Calculated properties

* H-terminated Si(100)-(2×1) (one H per dimer atom), band of the antisymmetric C-H stretch of CH3 bonded to C (12 modes per cell) at the reacting site after the step Si-H* + Hf(NEt2)4 → Si-Hf(NEt2)3* + HNEt2, cell area 1.2 nm²: r2SCAN+rVV10 (remark: not checked against measurements; the product may have lower forms) IR band intensity per simulation cell (electric field along the surface normal) 58 km/mol
* Ir(111) with no preadsorbed species, band of the skeletal bend at N bonded to two C, Ir and Ti (mixed with the skeletal bend at Ti bonded to three Ir and three N; the lower in wavenumber of 2 such; 2 modes per cell) at the reacting site after the step Ti(NMe2)4 → Ti(NMe2)3* + NMe2*, cell area 1.0 nm²: r2SCAN+rVV10 (remark: not checked against measurements; the product may have lower forms) IR band intensity per simulation cell (electric field along the surface normal) 1.2 km/mol
* α-cristobalite SiO2(101) with 4.9 single silanols per nm², band of the bend of OH bonded to Si (one mode per cell) at the reacting site after the step O-SiMe3* + GaMe3 → O-GaMe2* + SiMe4 (earlier: SiMe3(NMe2) binds at O-H and loses NMe2 as HNMe2), 1.6 nm² cell: DFT-PBEsol (remark: not checked against measurements; the product may have lower forms; rough, from few k-points) in-plane infrared intensity Ix + Iy per cell 36 km/mol
* β-Si3N4(0001) with 6.0 NH2 and 6.0 NH per nm², band of the bend of NH bonded to two Si (mixed with the antisymmetric Si-N stretch of NH bonded to two Si; the higher in wavenumber of 2 such; 2 modes per cell) at the reacting site after the step N-H* + HfCl4 → N-HfCl3* + HCl, 1.5 nm² cell: DFT-PBEsol (remark: not checked against measurements; the product may have lower forms) IR band intensity per simulation cell (electric field along the surface normal) 21 km/mol